Calculated properties

With DFT (r2SCAN), we obtain for an O atom (bonded to 3 In and 1 Zn; 2.73 Å from the defect) at interstitial H (charge -1; as H on metal; nearest metals In at 1.8 Å, In at 1.9 Å, In at 2.6 Å, Zn at 3.2 Å and In at 3.6 Å) in amorphous phase of InGaZnO<sub>4</sub> (270 K/ps quench) (remark: not checked against measurements; a learned potential made the glass; usually not the lowest form at this charge; without the cell's charged background, about 0.2 eV higher per unit of positive charge; with the core hole its sign may differ) an O 1s XPS binding energy shift (initial-state approximation) referenced to the mean of all O sites in the defect-free film of 0.84 eV and an initial-state O 1s core-level binding energy shift relative to the same atom in the defect-free structure of -0.02 eV.